Computed values

Cu2Ag8In [C2/m] / r²SCAN / mean imaginary dielectric constant ε₂ due to interband transitions at wavelengths of 800 to 2500 nm: 19
Ba2CaPd4Sb3 [P-4m2] / r²SCAN+rVV10 / mean imaginary dielectric constant ε₂ due to interband transitions at wavelengths of 800 to 2500 nm: 21
Ca2GeSi [P21/m] / r²SCAN / mean imaginary dielectric constant ε₂ due to interband transitions at wavelengths of 800 to 2500 nm: 6.8
ScPt9Sn2 [P4/mmm] / r²SCAN / mean imaginary dielectric constant ε₂ due to interband transitions at wavelengths of 800 to 2500 nm: 31
Sc3In2Se6 [C2/m] / r²SCAN+rVV10 / mean imaginary dielectric constant ε₂ due to interband transitions at wavelengths of 800 to 2500 nm: 1.9
CaFeSn3 [I4mm] / r²SCAN / mean imaginary dielectric constant ε₂ due to interband transitions at wavelengths of 800 to 2500 nm: 39
LaRh2SbP [P4/nmm] / r²SCAN / mean imaginary dielectric constant ε₂ due to interband transitions at wavelengths of 800 to 2500 nm: 27
Pd2PtAu [R-3m] / r²SCAN / mean imaginary dielectric constant ε₂ due to interband transitions at wavelengths of 800 to 2500 nm: 49